Computed values

Within r2SCAN, an O atom (neighbours Ga at 1.79 Å (which has 4 O), Ga at 1.88 Å (3 O), Zn at 2.03 Å (6 O); 2.68 Å from the defect) at an O vacancy (charge 0; the missing O was bonded to 1 In and 2 Ga; nearest metals Ga at 1.2 Å, In at 1.9 Å, Ga at 2.1 Å, Ga at 3.3 Å and Zn at 3.4 Å) in amorphous In-Ga-Zn-O (In:Ga:Zn = 2:1:2) (remark: not checked against measurements; a learned potential made the glass; it may ionize in a larger cell; with the core hole its sign may differ) is found to have an O 1s binding energy shift in the initial-state approximation, relative to the O mean in the pristine film of -0.13 eV and an initial-state O 1s core-level shift (CLS) from the same atom's binding energy in the pristine structure of -0.53 eV.
Within PBEsol, ruthenium aluminide (space group Pm-3m) (in biaxial tension in (100), equal strains in the plane, free along its normal) is found to have a mean in-plane true stress σ_∥ (biaxial ε = 0.8%) of 2.66 GPa, a mean in-plane true stress σ_∥ (biaxial ε = 2%) of 6.46 GPa, a mean in-plane true stress σ_∥ (biaxial ε = 4%) of 12.3 GPa, a mean in-plane true stress σ_∥ (biaxial ε = 6%) of 17.7 GPa, a mean in-plane true stress σ_∥ (biaxial ε = 8%) of 22.4 GPa and a mean in-plane true stress σ_∥ (biaxial ε = 10%) of 26.1 GPa.
Vac(Ir)-mediated Mn(Ir) diffusion in fcc iridium (space group Fm-3m) (path: the lowest for long-range travel) was studied in PBEsol (remark: a rival form or path lies close; this method missed its lab check), where its lowest principal value of the migration dipole tensor, P_saddle − ⟨P_ground⟩ with the ground state averaged over its orientations (positive when it dilates the lattice) equals -2.0 eV, its middle principal value of the elastic dipole difference between the transition state and the orientational average of the ground state, positive for expansion equals 2.8 eV and its largest principal value of the saddle-point elastic dipole tensor relative to the orientationally averaged ground-state dipole tensor (positive for lattice expansion) equals 14.5 eV.
Within HSE06, the C(O)–Al(In) pair in c-indium(III) oxide (in its lowest form at each charge) (remark: not checked against measurements) is found to have a trap level E_t − E_v (4+/2+) of 2.24 eV.
Within PBEsol, the band of the scissor of NH2 bonded to Si (6 modes per cell) at the reacting site after the step N-MoF5* + NH3 → N-MoF4(NH2)* + HF (earlier: MoF6 binds at N-H and loses F as HF; one surface proton had also moved) on (0001)-oriented β-Si3N4 with 6.0 NH2 and 6.0 NH surface species per nm² (1.5 nm² cell) (remark: not checked against measurements; the product may have lower forms; rough, from few k-points) is found to have an integrated IR absorption intensity per cell, summed over both in-plane polarisations of 240 km/mol.
Within HSE06-D3(BJ)//r2SCAN+rVV10, the etch step (*O)3Si(SH) + HCl(g) → (*O)3SiCl + H2S(g) (HCl replacing SH) on α-cristobalite SiO2(101) at a single-silanol coverage of 4.9 groups/nm² (1.63 nm² cell) (remark: not checked against measurements) is found to have an adsorption energy of the pre-reaction complex (negative if exothermic) of -0.37 eV, a ΔE_rxn with reactants and products at infinite separation of -0.23 eV, an energy of reaction from infinitely separated reactants to surface-bound products prior to desorption of -0.70 eV and a desorption energy of the gas-phase product of 0.47 eV.
Zr3Cu4Si6 (space group I4/mmm) (r2SCAN structure) was studied in r2SCAN + Boltzmann transport with a constant relaxation time (remark: this method missed its lab check on Hall coefficients for a constant mean free path; so anisotropic that a polycrystal's value can lie far from the mean), where its ordinary low-field Hall coefficient R_H for B ∥ a at 295 K (negative for electrons) equals 6.22 ×10⁻¹⁰ m³/C, its 295 K low-field ordinary Hall coefficient (B along c, electrons negative, holes positive) equals 1.99 ×10⁻¹⁰ m³/C and its directional mean of the ordinary Hall coefficient for ω_cτ ≪ 1 at 295 K (R_H < 0 for electrons) equals 4.81 ×10⁻¹⁰ m³/C.
Within RPBE//r2SCAN+rVV10, the reaction SiHCl3(g) → SiCl3* + H* (dissociative adsorption) at two neighbouring rebonded atoms at a step's foot (bare Si and bare Si) on otherwise H-passivated Si(001)-2×1 surface with rebonded SB steps (4.73 nm² cell) (remark: not checked against measurements) is found to have a precursor-state adsorption energy before reaction (negative = bound) of 0.18 eV and an energy of reaction, from isolated reactants to product of -1.96 eV.
Within scalar-relativistic r2SCAN, the neon–tin neutral-atom pair in isolation (lowest electronic state found, relative to the separate atoms) (remark: not checked against measurements) is found to have an interaction potential at an internuclear distance of 0.5 Å of 987.5 eV, an interaction potential at an internuclear distance of 0.6 Å of 558.5 eV, an interaction potential at an internuclear distance of 0.7 Å of 337.1 eV, an interaction potential at an internuclear distance of 0.8 Å of 215.2 eV, an interaction potential at an internuclear distance of 0.9 Å of 140.5 eV and an interaction potential at an internuclear distance of 1 Å of 88.76 eV.
Within RPBE//rev-vdW-DF2, SiO* on Al-terminated Al3Ta(110) (remark: the same calculation in rev-vdW-DF2 missed its lab check) is found to have a chemisorption or physisorption energy (negative if bound) of -1.66 eV and a formation energy w.r.t. H2O(g) + SiH4(g) + H2(g) of -0.31 eV.
Within r2SCAN+rVV10, monoclinic (P21/c) ZrO2 with La on 6.25% of the cation sites, Si on 3.12% of the cation sites and compensating vacancies on 1.56% of the O sites (stress-free, one quasi-random Zr29La2SiO63 cell) (remark: the monoclinic phase is strongly distorted) is found to have a calculated density of 5.728 g cm⁻³ and an ω_eff of the polar phonons of 329 1/cm.
Within HSE06-D3(BJ)//r2SCAN+rVV10, the reaction O-H* + Si(nPr)Cl3 → O-Si(nPr)Cl2* + HCl (Si(nPr)Cl3 = trichloro(propyl)silane) on non-crystalline Al2O3 with 7.2 surface OH groups per square nanometer (1.11 nm² cell) (remark: not checked against measurements; one patch of a glass that a learned potential made; other bonds change too; the slab has a lower form) is found to have an E(adsorbed products) − E(separated reactants) of -1.63 eV, a reaction energy between isolated reactants and isolated products of -1.14 eV and a desorption energy of the gaseous by-product of 0.49 eV.
Within r2SCAN + SOC + Boltzmann transport with a constant mean free path, LaPd2In (space group P63/mmc) (r2SCAN structure) (remark: the same calculation in r2SCAN missed its lab check) is found to have an apparent carrier concentration from the magnitude of the mean Hall coefficient at 295 K of 2.57 ×10²² cm⁻³ and a Hall mobility at 295 K normalized to a 1 nm mean free path of 1.68 cm² V⁻¹ s⁻¹.
perovskite CaZrO3 ((001) film at +1% biaxial strain, space group P21/m, pseudocubic axes a ≤ b) was studied in LDA (remark: not checked against measurements), where its cell parameter a equals 3.994 Å, its length of lattice vector b equals 3.994 Å, its cell parameter along the c axis equals 3.932 Å, its cell volume per formula unit equals 62.68 Å3, its average bond angle at the anions bridging octahedra equals 144.4 degrees and its largest departure of a unit-cell angle from 90° equals 2.1 degrees.
Within r2SCAN-D4/SMD//B3LYP-D4, the cleavage of the Ge–H bond in the SiGe cluster model GeH(SiH3)(OH)-H by aqueous F⁻ (3 further explicit waters, etchant at 1 mol/L, associative path) (remark: this method missed its lab check; rough, as its top isn't a saddle; ωB97M-V's barriers for Ge and SiGe are far above those from measured etch rates) is found to have a Δ‡G at 25 °C (greatest increase from the reactants or any preceding local minimum) of 136.5 kJ/mol and a log10 of the pseudo-first-order Eyring rate constant per bond in s⁻¹ at 25 °C and 1 mol/L etchant of -11.1.
the reaction of the F⁻ anion with SiH2(GeH3)–GeH3 (model compound for SiGe) that cleaves the Si–Ge linkage in water (3 further explicit waters, etchant at 1 mol/L, associative path) was studied in ωB97M-V/SMD//B3LYP-D4 (remark: this method missed its lab check), where its Gibbs free energy of the product complex relative to the separated reactants at 25 °C equals -17.1 kJ/mol.
the gas-phase protolysis Ir(CH2CHCH2)(CO)3 + HCl → IrCl(CO)3 + CH3CHCH2 was studied in PW6B95-D3(BJ)//ωB97X-D3(BJ) (remark: the same calculation in ωB97M-V missed its lab check on activation energies; part of the path wasn't followed, so the barrier may be higher), where its activation enthalpy at 298 K relative to the separated reactants on the singlet surface equals 41.1 kJ/mol.
Within HISS, an O vacancy near the Al2O3/4H-SiC(0001) interface (5.4 Å into the amorphous Al2O3 from interface 1, the Si face, (0001), of 4H-SiC against Al2O3, at a site bonded to 3 Al, Fermi level at the VBM of 4H-SiC, against O2 molecules) (remark: one site in one model; not checked against measurements) is found to have a defect formation energy in charge state +1 of 6.94 eV and a defect formation energy in charge state 0 of 7.20 eV.
Within r2SCAN with a full core hole, the mean spectrum of 8 random O atoms in a-InGaZnO4 model prepared by cooling at 270 K/ps (defect-free, quenched sample 4, 1 eV broadening, energy scale calibrated to ZnO's measured peak) (remark: not checked against measurements; a learned potential made the glass) is found to have an absolute height of the 1st of 2 peaks in the oxygen K-edge absorption spectrum of 0.93 Mb and an O K-edge XAS peak cross-section (peak 2 of 2) of 0.74 Mb.
A Zn atom (bonded to 4 O; 3.06 Å from the defect) at interstitial H (charge +1; as a hydroxyl; nearest metals Zn at 2.4 Å, Ga at 2.4 Å, In at 2.7 Å, Zn at 3.1 Å and In at 3.1 Å) in amorphous In-Ga-Zn-O (In:Ga:Zn = 1:3:2) was studied in LAK on r2SCAN geometries (remark: such values missed their lab check; a learned potential made the glass), where its ⁶⁷Zn quadrupole coupling constant (C_Q) equals -13.5 MHz.
the step in which adsorbed CH3C(CH2)N and adsorbed O react to give adsorbed CH3C(CH)N and adsorbed OH on Mo(111) was studied in optB88-vdW//rev-vdW-DF2 (remark: not checked against measurements), where its ΔE of reaction with adsorbates at infinite separation equals -0.03 eV.
Within transition-state theory on PBEsol with r2SCAN+rVV10's prefactor, a single Ru adatom on the W(110) surface whose outermost layer is one-quarter Ta (remark: not checked against measurements; the added element's arrangement is assumed) is found to have a k_hop per path along the easiest direction (T = 25 °C) of 1.7e-08 s⁻¹, a k_hop per path along the easiest direction (T = 100 °C) of 0.00018 s⁻¹, a k_hop per path along the easiest direction (T = 250 °C) of 7.4 s⁻¹ and a k_hop per path along the easiest direction (T = 400 °C) of 2600 s⁻¹.
Within LAK + Boltzmann transport with a constant mean free path, CrB-type scandium monosilicide (space group Cmcm) (r2SCAN structure, axes c < a < b) (remark: not checked against measurements) is found to have an orbital MR (B ⊥ I, Bλ = 100 T nm, three-axis average) of 0.63 %, an orbital MR (B ⊥ I, Bλ = 1000 T nm, three-axis average) of 27 %, a longitudinal orbital MR (three-axis average, field × mean free path = 100 T nm) of 0.36 % and a longitudinal orbital MR (three-axis average, field × mean free path = 1000 T nm) of 15 %.
Within ωB97M-V//r2SCAN+rVV10, the reaction Sc(acac)3* → Sc vacancy + Sc(acac)3(g) at a top Sc atom (originally bonded to 5 F) on 5-coordinated surface site of ScF3 (100) (1.62 nm² cell) (remark: not checked against measurements; a state may be metastable; includes a rearrangement of the surface; the vacancy's form may be peculiar to r2SCAN+rVV10) is found to have an energy required for desorption of the etch product of 3.05 eV.
GaN etching in water (cluster Ga(OH)2(H2O)-NHGa(OH)2(H2O), Ga-N bond broken by 2 HF) (3 further explicit waters, etchant at 1 mol/L, its parts already together, a path on which the metal first binds the new group) was studied in PBE0-D3(BJ)/SMD//B3LYP-D4 (remark: this method missed its lab check; the change with temperature is unreliable; rough, as its top isn't a saddle; the metal has fewer neighbors than in many solids, so may react far more easily than its film; the metal may hold too few waters; ωB97M-V's barriers on metals are below measured ones; forms with a further bridge, which can be much lower, were left out), where its decadic logarithm of the Eyring–Polanyi rate per bond in s⁻¹ at 80 °C with the pre-formed etchant complex at 1 mol dm⁻³ equals 3.8.
Within transition-state theory on rev-vdW-DF2//r2SCAN+rVV10, H2 adsorbed on a-HfO2 (6.7 OH/nm²) after the reaction O-H* + Ru(EtCp)2 → O-Ru(EtCp)* + EtCpH (1.19 nm² cell, gas at 10 Pa) (remark: not checked against measurements; one patch of a glass that a learned potential made; the adsorbed molecule has a nearly broken bond; the reference surface relaxed to a lower form) is found to have a log10 θ_mol,eq (fractional, non-reactive) at 250 °C of -9.5.
a vacancy of O at the 180° domain wall on (100) in polar orthorhombic (Pca21) Hf0.5Zr0.5O2 (with the tetragonal pattern reversed and the polar layers in register, cations ordered in planes that alternate along c, charge 0, defect at (0.25, 0.75, 0.25) of the non-polar parent's cell, 3-fold O site, one defect per 51 Å² of wall) was studied in PBEsol on r2SCAN+rVV10 geometries (remark: not checked against measurements; the two domains differ here, though by symmetry they shouldn't; the wall doesn't stay at some places; the wall slides freely from some places), where its defect binding energy at the domain wall, where positive values favour binding equals 0.277 eV.
An ordered substitutional alloy with Pb occupying 1/16 of the Ge sites in germanium (space group Fd-3m) (neutral Ge15Pb cell of symmetry F-43m, in tension along [111], other stresses relaxed) was studied in r2SCAN, where its smallest germanium–germanium separation at maximum stress between atoms that were neighbours at zero strain equals 2.48 Å, its longest Ge–Ge bond length at peak stress (bonds as defined in the unstrained crystal) equals 2.96 Å, its min. Ge-Pb distance at max. stress (neighbors defined at zero strain) equals 2.73 Å and its max. Ge-Pb interatomic distance at max. stress (zero-strain neighbor list) equals 2.90 Å.
Within r2SCAN+rVV10, the reaction Hf-O + H2O → Hf-OH + H-O of one molecule with one Hf-O bond in glassy Hf2Si2O5N2 (at one 2.36 Å bond picked as typical, with the attacked Hf bonded to 6 O and 1 N, and the leaving O to 3 Hf at angles of 91° and 124° to the bond) (remark: this method missed its lab check on reaction energies; a learned potential made the glass; other bonds change too; the search is unsure in glasses with a metal) is found to have a ΔE_rxn (vs. free molecule + empty glass, negative = favourable) of 0.78 eV.
the aqueous-phase reaction of H3PO4 with Zr(OH)3(OZrF3) to form ZrF3(OP(O)(OH)2) and Zr(OH)4 (undissociated molecules at 1 mol/L in pure water, no explicit solvent) was studied in PBE0-D3(BJ)/SMD//B3LYP-D4 (remark: checked against only a few measurements), where its G(products) − G(reactants) at 25 °C equals 3.2 kJ/mol.
gas-phase bond cleavage in CoH2⁻ yielding CoH + H⁻ was studied in ωB97M-V//ωB97X-D3(BJ) (remark: not checked against measurements), where its dissociation energy at 0 K equals 3.05 eV.
Within LAK on r2SCAN geometries, an H atom (neighbours In at 2.12 Å (which has 6 O); nearest O at 1.87 and 2.76 Å) with the most spin in its sphere at interstitial H (charge 0; as H on metal; nearest metals In at 2.1 Å, Ga at 2.7 Å, In at 2.8 Å, In at 3.2 Å and Ga at 3.2 Å) in amorphous In-Ga-O with In:Ga = 2:1 (remark: a learned potential made the glass; the structure isn't a minimum in HSE06; this form is never the stable one in HSE06) is found to have a ¹H a_iso of 994 MHz, a principal value of A(¹H) with the smallest magnitude of 988 MHz, an intermediate-magnitude principal value of the ¹H hyperfine tensor of 993 MHz and a largest-magnitude principal value of the ¹H hyperfine tensor of 999 MHz.